Simulation summary

DFT-PBE run on Zr2NbN3 (space group Immm), (010)-oriented surface, 9.1 Å thick layer finished: mean distance to the nearest neighbour = 2.204 Å, distance between the film's outermost nuclei = 7.003 Å, shortest distance between two atoms = 2.122 Å